First-principles data

At the TASK on r2SCAN geometries level, Zn-substituted 3C-SiC (F-43m) at a doping level of 1.5×10²¹ atoms/cm³ (3.12% of C lattice positions) (without spin-orbit coupling, periodic arrangement of neutral dopant atoms, undoped bulk r2SCAN cell dimensions) (remark: not checked against measurements; the valence band edge is ill-defined) shows a calculated band-centre energy of the second-lowest minority-spin gap-state band, referenced to the VBM of 2.02 eV, a calculated onset of the second-lowest minority-spin impurity band within the bandgap above E_VBM of 1.93 eV, a calculated top edge of the second-lowest spin-minority impurity band in the band gap relative to the valence band maximum of 2.20 eV, a fractional occupancy of the second-lowest impurity band in the band gap, minority spin of 9 %, a Zn share of the second-lowest minority-spin impurity band in the gap of 29 % and a share of the second-lowest minority-spin intragap impurity band carried by the host atoms adjacent to the Zn dopant of 29 %.